formula & symmetry & method & result \\
\hline
rhombohedral Cr2BaK2O8 & R-3m & r²SCAN & effective hole mass parallel to the ab plane 2.4 m_0 \\
monoclinic PaNdBa2As4 & P2/m & r²SCAN+rVV10 & m*h (12° off [101]) 0.21 m_0; b-axis hole mass mh,b 0.41 m_0; m*h (9° off [10−1]) 0.84 m_0 \\
monoclinic AgLa3O6 & P2/m & r²SCAN & b-axis hole mass mh,b 1.8 m_0; m*h (22° off [10−1]) 2.0 m_0; m*h (9° off [101]) 5.5 m_0 \\
triclinic C14H11NO & P-1 & r²SCAN+rVV10 & mh* (19° from b*) 2.0 m_0; hole eff. mass (15° from a) 14 m_0 \\
monoclinic HfRb2Sb2O6 & C2/m & r²SCAN+rVV10 & m*h (12° off [101]) 1.2 m_0; m*h (7° off [10−1]) 1.3 m_0; b-axis hole mass mh,b 1.5 m_0 \\
tetragonal Cu2AgLaF8 & I-4 & r²SCAN & effective hole mass parallel to the ab plane 5.6 m_0 \\
Sr5ZrTi4O15 & P4/mmm & r²SCAN & effective hole mass parallel to the ab plane 2.1 m_0; effective hole mass along the crystallographic c axis 4.3 m_0 \\
Tl4Sb2S5 & Cm & r²SCAN+rVV10 & m* of holes at 2° from the c-axis 0.62 m_0; b-axis hole mass mh,b 0.91 m_0; hole mass 2° off the bc-plane normal 0.94 m_0 \\
triclinic C20H22CuO4 & P-1 & r²SCAN+rVV10 & hole eff. mass (9° from a) 4.8 m_0; mh* (11° from b) 26 m_0 \\
tetragonal Al2Se5 & I4/m & r²SCAN+rVV10 & effective hole mass parallel to the ab plane 0.86 m_0; effective hole mass along the crystallographic c axis 2.2 m_0 \\
triclinic NiBiLaBaO6 & P1 & r²SCAN+U & mh* (5° from b) 0.77 m_0; hole eff. mass (5° from a) 0.80 m_0 \\
orthorhombic Pd2KF5 & Pnma & r²SCAN & hole effective mass along the a axis 0.89 m_0; effective hole mass along the crystallographic c axis 14 m_0; b-axis hole mass mh,b 29 m_0 \\
triclinic LiMnVP2O8F2 & P1 & r²SCAN+U & mh* (14° from b) 32 m_0 \\
NaP & P212121 & r²SCAN & hole effective mass along the a axis 0.60 m_0; effective hole mass along the crystallographic c axis 0.83 m_0; b-axis hole mass mh,b 1.7 m_0 \\
C5H8N10 & P21 & r²SCAN+rVV10 & effective hole mass along the crystallographic c axis 32 m_0 \\
monoclinic NpCeLi2Se4 & P2/m & r²SCAN & b-axis hole mass mh,b 22 m_0 \\
monoclinic C4H4ILiO5 & P21/c & r²SCAN+rVV10 & hole effective mass along the a axis 1.3 m_0; b-axis hole mass mh,b 5.8 m_0 \\
Y2O2S & P63/mmc & r²SCAN & effective hole mass parallel to the ab plane 0.94 m_0; effective hole mass along the crystallographic c axis 6.1 m_0 \\
triclinic USe2Br2 & P-1 & r²SCAN+rVV10 & hole eff. mass (4° from a) 37 m_0 \\
Ca2CuF8 & C2/m & r²SCAN & m* of holes at 3° from the c-axis 3.5 m_0; hole mass 3° off the bc-plane normal 26 m_0; b-axis hole mass mh,b 47 m_0 \\
orthorhombic V2CaO5 & Pmmn & r²SCAN+U & hole effective mass along the a axis 2.3 m_0 \\
RbYPo2 & R-3m & r²SCAN+rVV10 & effective hole mass parallel to the ab plane 0.33 m_0; effective hole mass along the crystallographic c axis 2.1 m_0 \\
tetragonal BeAgPO4 & I-4 & r²SCAN & effective hole mass parallel to the ab plane 5.0 m_0; effective hole mass along the crystallographic c axis 12 m_0 \\
monoclinic V4CuLi3O12 & C2 & r²SCAN & hole eff. mass (4° from a) 6.7 m_0; b-axis hole mass mh,b 7.7 m_0; hole effective mass at 4 degrees from the direction perpendicular to the ab plane 25 m_0 \\